First-principles data

compound & space group & system & method & remark & result \\
\hline
Al$_2$GaAs$_3$ & P3m1 & - & PBEsol & - & average volume per atom 22.9 Å^3/atom \\
ScGaPAs & R3m & on the lattice of InGaPAs & PBEsol0 & - & computed VBM–CBM gap 2.21 eV \\
NbSiAs & P4/nmm & ε$_{biax}$ = -1% in the (001) plane & PBEsol & - & DOS within ~0.2 eV of E$_F$ 0.214 states/eV per atom; orientationally averaged unscreened plasma frequency 2.087 eV; ω$_p$ (basal plane) 2.197 eV; bare c-axis plasma frequency ω$_p$,c 1.847 eV; ρ$_{0λ}$ averaged over transport directions 48.12 10⁻¹⁶ Ω m²; (ρλ)_ab 42.11 10⁻¹⁶ Ω m² \\
MoHfN$_2$ & P$\bar{6}$m2 & - & PBEsol & without LO-TO splitting & highest optical phonon frequency at Γ 537 1/cm \\